Simulation summary

Experimentally, unstrained CdTe (zincblende, F-43m) has a band gap of 1.56 eV (300 K). HSE06@PBE gives zinc-blende cadmium telluride (F$\bar{4}$3m, no. 216) (-1.5% uniaxial strain parallel to [111]) a theoretical energy gap of 1.2 eV.